Simulation summary

r²SCAN run on Hg2 K2 O1 Rb2 (C2/m, No. 12) finished: mean Bader effective charge Q_B of Rb = 0.72 e, mean Bader effective charge Q_B of K = 0.70 e, mean Bader effective charge Q_B of Hg = -0.67 e, mean Bader effective charge Q_B of O = -1.50 e
r²SCAN run on Pd1 S4 Sc6 (Cmcm, No. 63) finished: L* value = 75, colour parameter a* = 2, colour coordinate b* = 20, CIELAB chroma C* = 20
r²SCAN run on Co3RhAl4 (P4/mmm) finished: Co 3d contribution to N(E_F) in states per eV per Co atom = 0.35, Rh 4d contribution to N(E_F) in states per eV per Rh atom = 0.15, Al 3p contribution to N(E_F) in states per eV per Al atom = 0.10
r2SCAN shifted to the HSE06 gap run on Ga1 O1 P1 Se3 (P1, No. 1) finished: RI at 589 nm (43° from the c axis) = 2.25, refractive index at 589 nm in a direction 48° from the a axis = 2.54, RI at 589 nm (vibration direction 38° from b) = 2.60
r²SCAN run on Zr3Ru3Ge2B (P-62m) finished: ρλ along the worst axis = 120 ×10⁻¹⁶ Ω m²
r²SCAN run on As3 Bi1 Pd4 (Imm2, No. 44) finished: plasma energy ħω_p = 3.87 eV, RMS Fermi velocity = 5.02 ×10⁵ m/s, product of resistivity and mean free path = 18.2 ×10⁻¹⁶ Ω m², lowest plasma frequency ω_p = 3.12 eV, largest principal plasma frequency = 4.92 eV, ρ_0λ along the best axis = 12.4 ×10⁻¹⁶ Ω m²
r2SCAN+rVV10 run on C22H34MnN6O12 (P-1, No. 2) finished: Mn atomic magnetic moment μ(Mn) = 4.24 μ_B
r²SCAN run on Al2 Pt9 Y1 (P4/mmm, No. 123) finished: main component V_zz of the EFG tensor at Y = 0.58 ×10²¹ V/m², asymmetry parameter η of the Y EFG tensor = 0.00, main component V_zz of the EFG tensor at Al = -0.24 ×10²¹ V/m², asymmetry parameter η of the Al EFG tensor = 0.00, Al NQCC (absolute value) = 0.844 MHz, highest zero-field quadrupole resonance frequency of the Al nuclei = 0.253 MHz
r2SCAN+U run on F6 Li1 Na1 U1 (P42nm, No. 102) finished: main component V_zz of the EFG tensor at Na = 0.59 ×10²¹ V/m², asymmetry parameter η of the Na EFG tensor = 0.59, Na NQCC (absolute value) = 1.48 MHz, highest zero-field quadrupole resonance frequency of the Na nuclei = 0.782 MHz, main component V_zz of the EFG tensor at Li = -0.03 ×10²¹ V/m², asymmetry parameter η of the Li EFG tensor = 0.91
r²SCAN run on BaCmSi4N7 (P63mc, No. 186) finished: spacing between the uppermost valence band and the next one of like spin = 0.00 eV
r2SCAN+rVV10 run on Hf1 Rb2 S6 Sc2 (C2/m, No. 12) finished: hole effective mass along [100] = 0.46 m_0, hole eff. mass (b direction) = 0.48 m_0, effective mass of holes along c* = 27 m_0
r2SCAN + SOC run on Co6 Sc5 Ta1 (Immm, No. 71) finished: MCA constant = 0.27 MJ/m³, magnetocrystalline energy = 0.052 meV per magnetic atom, magnetic polarization J (spin only) = 0.17 T
r²SCAN run on platinum diantimonide (Pnnm, No. 58) finished: main component V_zz of the EFG tensor at Sb = 8.76 ×10²¹ V/m², asymmetry parameter η of the Sb EFG tensor = 0.23, Sb NQCC (absolute value) = 115 MHz, highest zero-field quadrupole resonance frequency of the Sb nuclei = 34.1 MHz
r2SCAN+rVV10 run on C14H15Cl2N3Zn (P-1, No. 2) finished: electron effective mass m* = 7.30 m_0
r²SCAN run on Nb1 V4 W3 (Pmmm, No. 47) finished: compression modulus = 234 GPa
r2SCAN+rVV10 run on ordered CaBr0.5Cl1.5 (C2/m, No. 12) finished: mean Bader effective charge Q_B of Ca = 1.59 e, mean Bader effective charge Q_B of Br = -0.77 e, mean Bader effective charge Q_B of Cl = -0.81 e
r2SCAN+rVV10 run on C20H10N4O2 (P-1, No. 2) finished: mean Bader effective charge Q_B of C = 0.28 e, mean Bader effective charge Q_B of H = 0.20 e, mean Bader effective charge Q_B of O = -1.24 e, mean Bader effective charge Q_B of N = -1.29 e
r2SCAN+rVV10 run on Cd2 Cs2 Pb1 S4 (C2/m, No. 12) finished: electron DOS effective mass = 1.0 m_0, effective DOS N_c (T = 300 K) = 2.5e+19 cm^-3, energy separation between the two lowest conduction bands = 0.30 eV, m_h = 1.5 m_0, hole DOS effective mass = 2.5 m_0, N_V (300 K) = 1e+20 cm^-3
r²SCAN run on Co1 V1 (Pm-3m, No. 221) finished: ratio of absorption cross-section to particle volume for a small sphere suspended in water at wavelengths of 400 to 700 nm = 7.0 μm²/μm³, ratio of absorption cross-section to particle volume for a small sphere suspended in water at wavelengths of 700 to 1350 nm = 3.9 μm²/μm³
r²SCAN run on ordered W0.5Mo0.5B (Pmc21, No. 26) finished: ratio of absorption cross-section to particle volume for a small sphere suspended in water at wavelengths of 400 to 700 nm = 15 μm²/μm³, ratio of absorption cross-section to particle volume for a small sphere suspended in water at wavelengths of 700 to 1350 nm = 3.5 μm²/μm³
r²SCAN run on Al9 Ni3 Zr2 (C2/c, No. 15) finished: main component V_zz of the EFG tensor at Zr = -3.98 ×10²¹ V/m², asymmetry parameter η of the Zr EFG tensor = 0.50, Zr NQCC (absolute value) = 16.9 MHz, highest zero-field quadrupole resonance frequency of the Zr nuclei = 4.87 MHz
HSE06 run on Ag3 F2 O1 (Pnma, No. 62) finished: maximum absolute local magnetic moment on O (atomic-sphere integration) = 0.35 μ_B, maximum absolute local magnetic moment on Ag (atomic-sphere integration) = 0.35 μ_B
r²SCAN run on B7 Mn1 Ta3 (Cmcm, No. 63) finished: bare Drude plasma energy = 3.75 eV, minimum Drude plasma frequency over polarization directions = 3.51 eV, plasmonic quality factor −ε_1/ε_2 at 633 nm = 0.24, solar absorptance α_s (opaque) = 36 %, light transmittance τ_v of a 10 nm layer = 20 %, ⟨ε_2^inter⟩ (800–2500 nm) = 61
r²SCAN run on Ti5Si3 (I4/mcm) finished: Ti 3d orbital occupancy per atom = 3.0, barycentre of the filled part of the Ti 3d band referenced to the Fermi energy = -1.48 eV, Si 3p orbital occupancy per atom = 3.2, barycentre of the filled part of the Si 3p band referenced to the Fermi energy = -3.09 eV
r²SCAN run on Bi1 Ca1 O6 Os1 (P-31c, No. 163) finished: density of electronic states at ε_F = 0.37 per eV per atom
r²SCAN run on alpha-ZnP2O6 (C2/c) finished: electron DOS effective mass = 0.47 m_0, effective DOS N_c (T = 300 K) = 8.2e+18 cm^-3, energy separation between the two lowest conduction bands = 1.82 eV, m_h = 4.7 m_0, hole DOS effective mass = 7.7 m_0, N_V (300 K) = 5.3e+20 cm^-3
r²SCAN run on LiRh3Sn5 (Pbcm), 119Sn Mössbauer spectrum finished: mean isomer shift δ with respect to CaSnO3 or SnO2 = 1.96 mm/s
r2SCAN + SOC run on C15H13ClN4O (P-1, No. 2) finished: spin-splitting energy ΔE (VB) = 0.00 meV, valence-band spin-splitting coefficient α = 0.00 eV Å, conduction-electron spin splitting = 0.00 meV, k-linear conduction-band spin-splitting coefficient = 0.00 eV Å
r²SCAN run on SrY3Ag4 (P4/mmm) finished: real dielectric function ε_1(633 nm) = -2.5, ε″(633 nm) = 5.2
r2SCAN+U run on CoFeSb4O12 (Cmmm) finished: ∂E_g/∂p = 28.0 meV/GPa, calculated bandgap volume deformation potential α_V = -5.43 eV, volume dependence of the magnetic moment, ∂ln m/∂ln V = 0.05, hydrostatic bulk modulus = 194 GPa
r²SCAN run on CeFe4As12 (Im-3) finished: formation energy per atom = -0.34 eV/atom
r²SCAN run on Al2 Hf6 Ni1 (P-62m, No. 189) finished: ρλ along the worst axis = 42.1 ×10⁻¹⁶ Ω m²